1. Ba4NSb2 [I4/mmm]: r2SCAN+rVV10 resistivity times mean free path along worst axis 239 ×10⁻¹⁶ Ω m², spin polarisation of current -72 %
2. Be7Rh5 [Immm]: r2SCAN meta-GGA resistivity times mean free path along worst axis 15.3 ×10⁻¹⁶ Ω m²
3. CaGaLa [P63/mmc]: r2SCAN meta-GGA resistivity times mean free path along worst axis 342 ×10⁻¹⁶ Ω m²
4. Cr5FeRh6 [Immm]: r2SCAN meta-GGA resistivity times mean free path along worst axis 11.6 ×10⁻¹⁶ Ω m²